DFT results

PBEsol gives C3Ge6Si5 [Cm] (-2% [001] uniaxial strain) a near-Fermi-level density of states (DOS, window half-width ≈ 0.4 eV) of 0.080 states/eV per atom, an E_strain of 3.036 meV atom⁻¹ and a uniaxial stress (tension positive) of -2.793 GPa.